First-principles data

DFT (r2SCAN) predicts that the KCrSnS4 (11-1) surface [Pm, #6] has a γ_surf of 0.45 J/m².
DFT (r2SCAN) gives the (111) surface of Tb2Mg3Ni2 [Cmmm] (no spin) a γ_surf of 1.00 J/m².
r2SCAN+rVV10 gives the SnV4O12 (310) surface [C2, #5] (remark: may be polar) a γ_surf of 0.74 J/m².
DFT (r2SCAN) predicts that the K2ZnO2 (101) surface [Ibam, #72] has a γ_surf of 0.48 J/m².